We ran PBEsol on the (001) facet of Ti-Ta-W compound TiTa2W8 (C2/m) (13.7 Å thick film) and found that its vacuum work function is 4.06 eV.
We ran LDA on N1 Si1 Zr3(100) surface (Cmcm) (3.4 Å thick film) and found that its vacuum work function is 3.39 eV.
We ran r2SCAN on the (0001) facet of Ir-Pt-Ni compound IrPt3Ni3 (R-3) (8.6 Å thick film) and found that its vacuum work function is 5.27 eV.
We ran SG4 on the (010) surface of Ca3Cu4Si2 (C2/m) (4.0 Å film) and found that its vacuum work function is 2.96 eV.
We ran r²SCAN+D3(BJ)-ATM on Nb_Ta in a sheet of C1 S2 Ta2 (1/14 substitution) and found that its vacuum work function is 5.51 eV.
We ran LDA on the (11-20) facet of Hf2ZnN (hafnium zinc nitride) (R-3m) (4.8 Å thick film) and found that its vacuum work function is 3.41 eV.
When the (010) surface of Ba2PtSi (Amm2) (7.5 Å film) is calculated with SG4, the vacuum work function is 2.86 eV.
We ran r2SCAN on the (001) facet of NiCr2S4 (nickel chromium sulfide) (C2/m) (10.3 Å thick film) (remark: doubtful) and found that its vacuum work function is 5.45 eV.
We ran SCAN+rVV10 on a neutral Rh vacancy in a sheet of RhTeBr (36-atom cell) (remark: doubtful) and found that its vacuum work function is 5.74 eV.
We ran vdW-DF-cx on the (110) facet of Ba-Mg compound BaMg3 (Fm-3m) (16.5 Å thick film) and found that its vacuum work function is 1.36 eV.
We ran r²SCAN+SOC on the (110) facet of Hf-Ta-Nb compound HfTa4Nb5 (P4/mmm) (9.3 Å thick film) and found that its vacuum work function is 4.68 eV.
We ran sX-LDA on Vac_In^{×} (site 3 of 3) in a sheet of In7GaSe8 (indium gallium selenide) (32-atom simulation cell) (remark: doubtful) and found that its vacuum work function is 6.18 eV.